First-principles data

According to rev-vdW-DF2, the band of the bend of OH bonded to Si (mixed with the Si-O stretch of OH bonded to Si; motion of the slab's own bonds; the higher in wavenumber of 2 such; one mode per cell) at the reacting site before the step Ga-O-H* + HfCl4 → Ga-O-HfCl3* + HCl (earlier: GaMe3 binds at O-H and loses Me as CH4, then H2O replaces the grafted group's Me with OH, releasing CH4 (twice)) on α-cristobalite SiO2(101) with 4.9 single silanols per nm² (1.6 nm² cell) (remark: such values missed their lab check in r2SCAN+rVV10) has a harmonic frequency of 895 cm⁻¹.